Calculated properties

| Formula | System | Method | Remark | Charge state with minimum formation energy at the Al<sub>0.25</sub>Ga<sub>0.75</sub>N VBM [e] | q (E<sub>F</sub> at Al<sub>0.25</sub>Ga<sub>0.75</sub>N CBM) [e] |
|---|---|---|---|---|---|
| Al on Si's site near the interface of Si3N4 on the polar faces of Al0.25Ga0.75N | 2.6 Å into the amorphous Si3N4 from interface 1, the metal face, (0001), of Al0.25Ga0.75N against Si3N4, at a site bonded to 4 N | HISS | one site in one model; shallow levels aren't counted; the defect moves or rebonds away from this site; a charge that is stable in HSE06 wasn't tried in r2SCAN | 2 | -1 |